r2SCAN meta-GGA predicts that a Ga atom (bonded to 4 O; 2.66 Å from the defect) at an O vacancy holding two H (charge 0; as two H on metals; the missing O was bonded to 2 In, 1 Ga and 1 Zn; nearest metals Ga at 1.7 Å, Zn at 2.1 Å, In at 2.5 Å, In at 2.8 Å and Ga at 2.9 Å) in low-density amorphous InGaZnO₄ (5.53 g/cm³) (remark: such values missed their lab check; a learned potential made the glass) has a ⁷¹Ga quadrupolar coupling constant C_Q of 15.9 MHz and a quadrupolar asymmetry of 0.81.
HSE06 on r²SCAN geometries gives a Ga atom (bonded to 4 O; 2.85 Å from the defect) at an O vacancy (charge 0; the missing O was bonded to 3 Ga; nearest metals Ga at 1.5 Å, Ga at 1.7 Å, Ga at 2.0 Å, Ga at 2.8 Å and Ga at 3.1 Å) in amorphous Ga₂O₃ (remark: such values missed their lab check; a learned potential made the glass) a ⁷¹Ga quadrupolar coupling constant C_Q of 24.6 MHz.